Compound & Symmetry & Case & Method & Remark & Result \\
\hline
rhombohedral AgNiAl₂ & R3m & - & EAM (force field) & doubtful: it relaxed to a cell whose proportions differ from the given one's by over 8% & VRH shear modulus G 36.15 GPa; E_VRH 97.47 GPa; second-order elastic constant C11 168.0 GPa; second-order elastic constant C12 86.83 GPa; second-order elastic constant C13 74.73 GPa; second-order elastic constant C33 155.8 GPa \\
CoAg & P-6m2 & -1.2% uniaxial strain along [1-100] & PBEsol & - & unit-cell parameter a 2.649 Å; cell parameter along the c axis 4.479 Å; mass density 10.08 g/cm3; average nearest-neighbor distance ⟨dNN⟩ 2.649 Å; minimum first-shell distance around Ag 2.649 Å; longest Ag bond length in the first coordination shell 2.723 Å \\
rhombohedral ordered ZrS₁.₅Te₀.₅ & R3̄m & - & PBEsol & - & mass density 4.625 g/cm3; average nearest-neighbor distance ⟨dNN⟩ 2.607 Å; unit-cell parameter a 7.562 Å; cell parameter along the c axis 17.67 Å; average distance from the Zr site to its 6 nearest neighbors 2.636 Å \\
tetragonal PdSrF₄ & I4/mcm & - & PBE & - & V/N 15.8 Å3/atom \\
orthorhombic NbHfO₄ & Pmmn & - & r2SCAN+rVV10 & doubtful: the average over energy may be far from the value at the Fermi level itself, and can even change the other way & DOS near EF (about ±0.4 eV) 0.511 states/eV per atom \\
rhombohedral Bi₂ScSbTe₆ & R3m & +2.4% biaxial strain parallel to (0001) & PBE+D3(BJ) & - & effective mass of electrons 0.31 m₀ \\
hexagonal WHfN₂ & P6̄m2 & - & PBE & - & Debye temperature ΘD from the average sound velocity 536.8 K \\
cubic SnPdMgLi & F4̄3m & - & vdW-DF-cx & - & DOS near EF (about ±0.2 eV) 0.270 states/eV per atom; average electron speed at the Fermi level 9.771 10⁵ m/s; VRH shear modulus G 38.47 GPa; E_VRH 98.56 GPa; second-order elastic constant C11 98.81 GPa; second-order elastic constant C12 63.16 GPa \\